Calculated properties

Compound & Symmetry & System & Functional & Remark & Result \\
\hline
Li4(O2)3 & Cc & - & r2SCAN & has imaginary modes; may be too low, without LO-TO splitting & max. phonon frequency 1188 cm-1 \\
BaYGe₄N₇ & P6₃mc & temp. 300 K & r2SCAN & - & frequency below which phonons contribute 50% of κL 60 cm-1; frequency below which phonons contribute 90% of κL 200 cm-1 \\
Zn2HfO4 & C2/m & at 600 K & r2SCAN & - & a-axis lattice thermal conductivity of a single 100 nm grain 3.0 W/(m K); intragrain lattice thermal conductivity along b for a grain size of 100 nm 5.6 W/(m K); κL along c in a single 100 nm grain 3.7 W/(m K) \\
double perovskite Ba₂CaTeO₆ & - & hole carriers & r2SCAN + SOC & - & thermoelectric power (TEP) at room temperature with doping of 1e+18 per cubic centimetre 758 μV/K; thermoelectric power (TEP) at room temperature with doping of 1e+19 per cubic centimetre 560 μV/K; thermoelectric power (TEP) at room temperature with doping of 1e+20 per cubic centimetre 363 μV/K; thermoelectric power (TEP) at room temperature with doping of 1e+21 per cubic centimetre 174 μV/K \\
CdSc₂S₄ & Fd3̄m & - & r2SCAN & - & maximum polar-mode LO frequency ωLO 389 cm-1 \\
TaFeRuGa & F4̄3m & temp. 300 K & r2SCAN & - & third-order force as a percentage of the second-order force for classical thermal displacements 10; 100 × τ_4ph⁻¹/τ_total⁻¹ for heat-carrying modes 5; percent of lattice heat conduction due to interband phonon tunneling 0.00 \\
CoZr₆Cl₁₅ & Im3̄m & - & r2SCAN & - & dimensionless Fröhlich coupling strength for electrons 2.74; Eb (electron polaron) 96 meV; polaron-renormalized electron effective mass 2.6 m_e; hole–LO-phonon Fröhlich coupling αh 2.22; hole polaron binding energy 77 meV; hole-polaron mass m_pol 1.4 m_e \\
HfSnO₄ & I4̄m2 & temp. 600 K & r2SCAN & - & lattice thermal conductivity along the a axis 11 W/(m K); κL,b 11 W/(m K); κ_lat (c axis) 5.6 W/(m K) \\